[r²SCAN+rVV10] TiVSe₄ bilayer (remark: this method failed a lab check: work of separation): work of separation W_sep = 0.346 J/m2
[r²SCAN+rVV10] thortveitite-type Y₂Si₂O₇(111)–Ni(111) interface (remark: this method failed a lab check: a work of adhesion's change between two substrates): W_sep = 0.99 J/m2, adhesion energy Wad (capped at twice the metal's surface energy) = 0.99 J/m2, equilibrium wetting angle θeq = 127 deg
[r²SCAN+rVV10] Fd-3m Bi2Sn2O7(110) on P3121 Te(10-10): W_sep = 0.30 J/m2, shortest nearest-neighbor distance across the interface = 2.89 Å, dipole-induced potential shift at the interface = 0.48 eV
[r²SCAN+rVV10] pseudobrookite-type Ta₃N₅(110)–Ir(001) interface (remark: this method failed its lab check): W_sep = 2.43 J/m2, adhesion energy Wad (capped at twice the metal's surface energy) = 2.43 J/m2, equilibrium wetting angle θeq = 108 deg
[r²SCAN+rVV10] Pmn2₁ Cu₂ZnSiS₄(010)/P4₂/mbc PdSe(100) interface: W_sep = 1.01 J/m2, shortest nearest-neighbor distance across the interface = 2.35 Å, dipole-induced potential shift at the interface = -0.62 eV
[r²SCAN+rVV10] Fm-3m Ag(111)/P-1 Mg₂V₂O₇(010) interface (remark: this method failed a lab check: work of separation): W_sep = 0.53 J/m2
[r²SCAN+rVV10] CoAl(110) on IrSi(011) (MnP structure) (remark: this method failed its lab check): W_sep = 3.41 J/m2, adhesion energy Wad (capped at twice the metal's surface energy) = 3.41 J/m2, equilibrium wetting angle θeq = 74 deg
[r²SCAN+rVV10] Pm-3m YZn(110) on Im-3m Cr(110): W_sep = 3.32 J/m2, shortest nearest-neighbor distance across the interface = 2.61 Å, contact potential difference Φ(YZn) − Φ(Cr) = -1.05 eV
[r²SCAN+rVV10] bixbyite-type Y₂O₃(110)–Ni(111) interface (remark: this method failed a lab check: a work of adhesion's change between two substrates): W_sep = 1.53 J/m2, adhesion energy Wad (capped at twice the metal's surface energy) = 1.53 J/m2, equilibrium wetting angle θeq = 112 deg
[r²SCAN+rVV10] I4/mmm OsAl₂(001)/P4/nmm Bi₂OS₂(001) interface: W_sep = 1.57 J/m2, shortest nearest-neighbor distance across the interface = 2.25 Å, dipole-induced potential shift at the interface = -0.80 eV
[r²SCAN+rVV10] I4/mcm Zr₂Si(101)/P6₃/mmc Be(10-10) interface: W_sep = 2.90 J/m2, shortest nearest-neighbor distance across the interface = 2.28 Å, contact potential difference Φ(Zr₂Si) − Φ(Be) = -1.16 eV
[r²SCAN+rVV10] P4/mmm BaNb7O9(001) on Fm-3m Co2FeAl(100): W_sep = 2.13 J/m2, shortest nearest-neighbor distance across the interface = 1.97 Å, contact potential difference Φ(BaNb₇O₉) − Φ(Co₂FeAl) = -1.22 eV